r²SCAN run on Ga1 Rh2 Zn2 in P4/mbm, tetragonal finished: energy of formation = -0.47 eV per atom
r2SCAN+U run on O24 P6 V4 Zn3 in P-1, triclinic finished: elastic constant (C11) = 297 GPa, elastic constant (C12) = 88.5 GPa, elastic constant (C13) = 74.3 GPa, elastic constant (C22) = 226 GPa, elastic constant (C23) = 109 GPa, elastic constant (C33) = 199 GPa
r2SCAN+U run on Mn1 O6 Ra2 Ta1 in I4/mmm, tetragonal finished: mean Bader basin volume (Ra) = 23.6 Å³, mean Bader basin volume (Mn) = 8.6 Å³, mean Bader basin volume (Ta) = 9.0 Å³, mean Bader basin volume (O) = 12.8 Å³
r2SCAN+rVV10 run on K2SnBi2 in C2/m finished: mean Bader charge (K) = 0.75 e, mean Bader charge (Sn) = -0.13 e, mean Bader charge (Bi) = -0.68 e
r²SCAN run on Mg2PdAu4 in I4/mmm finished: states at the Fermi level = 0.27 per eV per atom
r2SCAN+U run on Fe1 Na3 O12 S3 in R-3, rhombohedral finished: nearest neighbours (S–O) = 1.45 Å, nearest neighbours (Fe–O) = 1.99 Å, nearest neighbours (Na–O) = 2.28 Å
r2SCAN+rVV10 run on Rb1 Se2 Y1 in P6_3/mmc, hexagonal finished: mean Bader charge (Rb) = 0.79 e, mean Bader charge (Y) = 1.98 e, mean Bader charge (Se) = -1.38 e
r2SCAN shifted to the HSE06 gap run on ZnSe3O9 in Cc finished: onset of direct absorption at 1 per μm = 4.98 eV, calculated onset above band gap = 0.13 eV, onset of direct absorption at 10 per μm = 5.06 eV, direct absorption at 589 nm = 0.00 per μm, efficiency of an ideal solar cell 0.5 μm thick by direct absorption = 0.0 %